DFT results

Rb₂MgHfS₄ (space group C2, no. 5) by r2SCAN+rVV10 => volume 30.6 Å³ per atom